Within LDA, substitutional Zn on the B site in cristobalite-like BPO4 (Zn doping level: 20%) is found to have a calculated widest gap near the Fermi level of 6.189 eV and a calculated gap between filled and empty levels of 0.052 eV.